Calculated properties

GaN, Sc_Ga-Li_Ga, charge 0, spin 1, about Cs symmetry, nucleus: Ga with 4 N at 1.93 to 1.94 Å, 1.94 Å from the atom with the most spin, mean of 2 alike / HSE06 (remark: the isotropic part lacks core polarization) / ⁶⁹Ga principal hyperfine coupling constant (smallest in magnitude) -51.0 MHz / ⁶⁹Ga A-tensor eigenvalue of intermediate magnitude -52.5 MHz / gallium-69 hyperfine parameter along the principal axis of strongest coupling -53.1 MHz